optB88-vdW//rev-vdW-DF2 gives H2 adsorbed on Ru(0001) precovered with 2.5 chd per nm² (1.59 nm² cell, chd: 1,3-cyclohexadiene) (remark: the same calculation in rev-vdW-DF2 missed its lab check on clean surfaces; an adsorbed state may be short-lived; it may split as it lands; the clean surface's cell may differ in width) a change in adsorbate binding energy from the clean surface (positive = weakened, negative = strengthened) of 0.25 eV.
RPBE//rev-vdW-DF2 predicts that NH₃ adsorbed on Mo(110) already carrying 1.1 C₆H₆ adsorbates per square nanometre (1.75 nm² of surface per periodic cell) (remark: the same calculation in rev-vdW-DF2 missed its lab check on clean surfaces; the clean surface's cell may differ in width) has a change in adsorbate binding energy from the clean surface (positive = weakened, negative = strengthened) of 0.11 eV.